At the ωB97M-V//r2SCAN+rVV10 with a CCSD(T) cluster correction level, the reaction O-SiH2(NEt2)* + H → O-SiH(NEt2)* + H2 (hydrogen abstraction by a radical; following O-H* + SiH2(NEt2)2 → O-SiH2(NEt2)* + HNEt2; the grafted Si is bonded to one O of the surface) on SiO2(101) surface (α-cristobalite) bearing 4.9 OH/nm² as single silanols (1.63 nm² cell) (remark: not checked against measurements) shows a pre-reaction adsorption energy, negative when bound of 0.02 eV, a reaction energy from separated reactants to separated products of -0.48 eV, a reaction energy from separated reactants to adsorbed products, before desorption of -0.53 eV and a desorption energy of the gaseous product of 0.06 eV.
At the ωB97M-V//r2SCAN+rVV10 with a CCSD(T) cluster correction level, the reaction Si3H8(g) + H* → SiH3* + Si2H6(g) (exchange with a surface group; the molecule's Si atom gives one of its own H atoms to the leaving group, and takes the surface's) at a surface Si atom on H-covered Si(110) (1.25 nm² cell) (remark: not checked against measurements) shows a pre-reaction adsorption energy, negative when bound of -0.43 eV, a reaction energy from separated reactants to separated products of -0.20 eV, a reaction energy from separated reactants to adsorbed products, before desorption of -0.46 eV and a desorption energy of the gaseous product of 0.26 eV.